bare NiSi(010), in the setting Pnma, whose b is the shortest axis, surface Ni atom (bonded to H and 4 Si, and to Si of the adsorbate; 0.2 Å above the adsorbate-free surface's top heavy atom) beside intact adsorbed SiH3(NiPr2), coverage 0.89 per nm²
functional: r2SCAN+rVV10
remark: the thin slab distorts; the surface is metastable, as it has a lower form
bond distance R(Ni–H): 1.57 Å
shortest Ni–Si bond length: 2.24 Å
distance from Ni to its farthest bonded Si neighbor: 2.39 Å
Ni–Si bond length to the adsorbate: 2.19 Å

bare NiAl(110), surface Ni atom (bonded to H, 6 Al and 4 Ni, and to B of the adsorbate; 0.1 Å below the adsorbate-free surface's top heavy atom) beside reacted B2H6 (split into B2H5 (on Al and Ni) and H (on Ni)), coverage 1.08 per nm²
functional: r2SCAN+rVV10
remark: other products may be lower
bond distance R(Ni–H): 1.62 Å
shortest Ni–Al bond length: 2.43 Å
distance from Ni to its farthest bonded Al neighbor: 2.59 Å
lower end of the Ni–Ni bond-length range: 2.80 Å
longest Ni–Ni bond length: 2.89 Å
Ni–B bond length to the adsorbate: 2.18 Å